Computed values

wurtzite GaN [P63mc], +3% biaxial strain in the (0001) plane | PBEsol | conduction-band effective mass 0.13 m_0 [measured: unstrained GaN (wurtzite, P63mc): electron mass 0.2 m_e (at band edge)]
B2PN, sheet | LAK (remark: doubtful: the differences between the cells may be largely numerical noise or rounding) | conduction-band effective mass 0.60 m_0
SnSi₅Ge₆ [Pm, no. 6] | GLLB-SC (remark: doubtful) | conduction-band effective mass 0.28 m_0
cubic double perovskite strontium nickel tungstate | PBEsol (remark: doubtful) | conduction-band effective mass 0.65 m_0
TiZr₂GeO₈ [Cm, no. 8], under 15 GPa pressure | LAK (remark: doubtful) | conduction-band effective mass 3.28 m_0
BiTl₃Se₃ [R3m, no. 160] | r2SCAN | conduction-band effective mass 0.38 m_0
NbNaS₂ [P6₃/mmc, no. 194], -1.5% biaxial strain parallel to (101̄0) | PBE (remark: doubtful) | conduction-band effective mass 0.60 m_0
ordered AlP₀.₂₅As₀.₇₅ [Cm, no. 8], in the unit cell of Ga₄PAs₃ | PBEsol (remark: doubtful) | conduction-band effective mass 0.33 m_0
Zr₂CaSrO₆ [P4/mmm, no. 123] | PBEsol | conduction-band effective mass 0.49 m_0
orthorhombic perovskite magnesium metagermanate | PBE | conduction-band effective mass 0.39 m_0
ScBN₂ [Pmm2, no. 25] | rev-vdW-DF2 | conduction-band effective mass 0.53 m_0
Si2GeN4 [P21/m], +2.4% biaxial strain in the (100) plane, other dimensions held | PBEsol | conduction-band effective mass 0.40 m_0
Lu₂Ge₂O₅ [P3̄m1, no. 164], under 8 GPa pressure | PBE | conduction-band effective mass 0.35 m_0
double perovskite barium zinc tungstate, -2.4% strain applied along the [110] axis | WC | conduction-band effective mass 1.41 m_0
gallium vanadate [Cmmm, no. 65] | revTPSS | conduction-band effective mass 0.73 m_0
AlGa₆P₂As₅ [R3m, no. 160], -1% strain applied along the [0001] axis | r2SCAN | conduction-band effective mass 0.11 m_0
AlNaSSe [R3m, no. 160] | LDA | conduction-band effective mass 0.19 m_0
brannerite-type CdV2O6 [C2/m] | AM05 (remark: doubtful) | conduction-band effective mass 1.72 m_0
Al₃GaB₂As₆ [Cm, no. 8], -1.5% biaxial strain parallel to (001) | LDA | conduction-band effective mass 0.22 m_0
Bi₂AuAgK₄ [C2/m, no. 12], +1% biaxial strain parallel to (100) | PBE | conduction-band effective mass 0.20 m_0
LiAsWO₆ [Imma, no. 74] | PBEsol | conduction-band effective mass 1.08 m_0
ZrSi₄GeN₈ [I4̄, no. 82], +1.6% biaxial strain parallel to (001), zero out-of-plane strain | GFN1-xTB (tight binding) | conduction-band effective mass 0.88 m_0
ordered Mg₀.₇₅Zn₀.₂₅O [R3̄m, no. 166], -3% biaxial strain parallel to (0001) | PBE | conduction-band effective mass 0.35 m_0
ordered Sn₀.₁₂₅Si₀.₈₇₅C [P3m1, no. 156] | GFN1-xTB (tight binding) | conduction-band effective mass 0.74 m_0
Ga2BP3 [Cc] | PBE | conduction-band effective mass 0.29 m_0
magnesium titanate [Imma, no. 74] | LDA (remark: doubtful) | conduction-band effective mass 0.82 m_0
Sc₂YN₃ [Cmcm, no. 63], -0.75% strain applied along the [010] axis | PBE | conduction-band effective mass 0.37 m_0
InAl3O6 [R3] | TPSS | conduction-band effective mass 0.35 m_0
ordered Ge₀.₂₅Si₀.₇₅O₂ [Cmmm, no. 65], +1.6% biaxial strain parallel to (001), zero out-of-plane strain | PBE | conduction-band effective mass 0.40 m_0
PtTiS₂Se₂ [P2/m, no. 10] | rev-vdW-DF2 (remark: doubtful: the gap is so narrow that the bands may be inverted) | conduction-band effective mass 0.32 m_0
Ag₂GeO₂ [C2/c, no. 15], uniaxially strained by +3% along [001], zero transverse strain | PBEsol | conduction-band effective mass 0.84 m_0
ordered MoS₁.₅Se₀.₅, 2D slab | PBEsol | conduction-band effective mass 0.52 m_0